At the r2SCAN level, CaScNi3Si4 (Cmcm) shows a D_calc of 4.58 g/cm^3, an energy above the convex hull of competing phases of 34 meV/atom, a cohesive energy Ec of 4.99 eV per atom and a DOS at the Fermi level of 0.46 per eV per atom. According to r²SCAN+U, Cs2TlNiF6 (R-3m) has a volume per atom of 17.9 Å³ per atom. According to r²SCAN+rVV10, PdSiBr7 (P-1) has an E_form of -0.60 eV per atom. At the r2SCAN level, Mn2PtO6 (C2/m) shows a volume per atom of 9.7 Å³ per atom. At the PBE level, LaIrAl (P4/nmm) shows a volume per atom of 21.9 Å³ per atom. According to HSE06, Ba(OH)2·2H2O (Cm) has a calculated smallest direct band-gap energy Eg,dir of 6.54 eV. According to PBE force theorem, mean field, BaLaFe7 (R-3m) (transition: Curie) has a Curie point from molecular-field theory with force-theorem exchange constants of 1446 K. At the r²SCAN+rVV10 level, Lu5AgSe8 (P-1) shows a D_calc of 7.51 g/cm^3, an energy above the convex hull of competing phases of 38 meV/atom and a cohesive energy Ec of 5.26 eV per atom. At the r2SCAN level, Na2CoO3 (Cmcm) shows a maximum local moment m_max of 2.75 μ_B, a net magnetization of 0.00 T and an energy of the lowest non-ferromagnetic order relative to the ferromagnetic state of -386.9 meV per magnetic atom. According to r2SCAN, Sm3CBi (Cmcm) (remark: 4f moments left out) has a total magnetic moment per atom of 0.24 μB/atom. According to r2SCAN, Ta3NiB4H (Pmmm) has a B0 of 292 GPa. At the r2SCAN level, MnNi3Be2 (P4/mmm) shows a volume per atom of 9.7 Å³ per atom.